1. K2CaCdSb2 (P-4m2): r2SCAN+rVV10 electron occupation of the 3p subshell per potassium atom 6.0, band center ε_3p − E$_{VBM}$ of occupied K states -14.38 eV, electron occupation of the 4d subshell per cadmium atom 10, band center ε_4d − E$_{VBM}$ of occupied Cd states -8.37 eV, electron occupation of the 5s subshell per antimony atom 1.8, band center ε_5s − E$_{VBM}$ of occupied Sb states -8.05 eV
2. cubic HfRhPdSn (F$\bar{4}$3m): DFT-r2SCAN electron occupation of the 5d subshell per hafnium atom 2.8, DOS-weighted average of E − E$_F$ over occupied Hf 5d states -3.25 eV, electron occupation of the 4d subshell per rhodium atom 8.4, DOS-weighted average of E − E$_F$ over occupied Rh 4d states -2.81 eV, electron occupation of the 4d subshell per palladium atom 9.3, DOS-weighted average of E − E$_F$ over occupied Pd 4d states -3.93 eV
3. triclinic C$_{14}$H$_{18}$N$_{12}$NiO$_8$ (P$\bar{1}$): r2SCAN+rVV10 electron occupation of the 2p subshell per nitrogen atom 3.1, band center ε_2p − E$_{VBM}$ of occupied N states -4.86 eV, electron occupation of the 1s subshell per hydrogen atom 0.5, band center ε_1s − E$_{VBM}$ of occupied H states -6.75 eV
4. monoclinic La$_2$CoGa$_2$ (C2/m): DFT-r2SCAN electron occupation of the 4s subshell per gallium atom 1.2, DOS-weighted average of E − E$_F$ over occupied Ga 4s states -6.31 eV, electron occupation of the 4p subshell per gallium atom 2.2, DOS-weighted average of E − E$_F$ over occupied Ga 4p states -1.96 eV